Calculated properties

[r²SCAN+rVV10] PbGd₂I₂ (P3̄m1, trigonal), Mössbauer signal from 155Gd nuclei: Gd isomer shift relative to the SmPd₃ source = 0.57 mm/s, eQV_zz(Gd) = 0.27 mm/s, V_zz at the Gd nucleus = 0.62 ×10²¹ V/m², η_Q(Gd) = 0.00
[r2SCAN] GdRuSi (P4/nmm, tetragonal), Mössbauer signal from 155Gd nuclei: Gd isomer shift relative to the SmPd₃ source = 0.37 mm/s, eQV_zz(Gd) = -2.87 mm/s, V_zz at the Gd nucleus = -6.51 ×10²¹ V/m², η_Q(Gd) = 0.00
[r2SCAN] GdTaO₄ (gadolinium tantalate) (I4₁/a, tetragonal), Mössbauer signal from 155Gd nuclei: Gd isomer shift relative to the SmPd₃ source = 0.56 mm/s, eQV_zz(Gd) = -1.88 mm/s, V_zz at the Gd nucleus = -4.28 ×10²¹ V/m², η_Q(Gd) = 0.00
[r2SCAN] KGdPdO₃ (C2/m, monoclinic), Mössbauer signal from 155Gd nuclei: Gd isomer shift relative to the SmPd₃ source = 0.55 mm/s, eQV_zz(Gd) = -4.79 mm/s, V_zz at the Gd nucleus = -10.9 ×10²¹ V/m², η_Q(Gd) = 0.64
[r²SCAN+rVV10] LaGdO₂Br₂ (P4mm, tetragonal), Mössbauer signal from 155Gd nuclei: Gd isomer shift relative to the SmPd₃ source = 0.56 mm/s, eQV_zz(Gd) = 8.27 mm/s, V_zz at the Gd nucleus = 18.8 ×10²¹ V/m², η_Q(Gd) = 0.00
[r²SCAN+rVV10] Gd₄Te₃Se₄ (C2/m, monoclinic), Mössbauer signal from 155Gd nuclei: Gd isomer shift relative to the SmPd₃ source = 0.56 mm/s, eQV_zz(Gd) = 2.17 mm/s, V_zz at the Gd nucleus = 4.93 ×10²¹ V/m², η_Q(Gd) = 0.23
[r2SCAN] NaGdCr₂O₈ (I4̄m2, tetragonal), Mössbauer signal from 155Gd nuclei: Gd isomer shift relative to the SmPd₃ source = 0.63 mm/s, eQV_zz(Gd) = 1.20 mm/s, V_zz at the Gd nucleus = 2.72 ×10²¹ V/m², η_Q(Gd) = 0.00
[r2SCAN] NaGd₂CuS₄ (Cmcm, orthorhombic), Mössbauer signal from 155Gd nuclei: Gd isomer shift relative to the SmPd₃ source = 0.53 mm/s, eQV_zz(Gd) = -0.80 mm/s, V_zz at the Gd nucleus = -1.82 ×10²¹ V/m², η_Q(Gd) = 0.27